DFT results

formula, space group, case, method, remark, formation energy [eV/atom]
VTiLa2O6, P4/mmm, -, r2SCAN, doubtful: it includes the strain energy of another functional's geometry, -3.4
WHfN, Cmmm, -, MACE-MPA-0 (machine-learned potential), -, -0.7
Sn3HfO8, Pm, -, PW91, doubtful: it includes the strain energy of another functional's geometry, -1.8
Al7Ga4PrEu2, Immm, -, PBE+U, -, -0.4
BiSbSe3, -, sheet, LDA, doubtful: it includes the strain energy of another functional's geometry, -0.2
Ni3NaC, P6/mmm, -, PBE, -, 0.1
ZnNi, R-3m, optimized from the CuPt prototype, PBE, -, -0.1
LaSr, Pm-3m, -, PET-MAD-S 1.6 (machine-learned potential), -, 0.2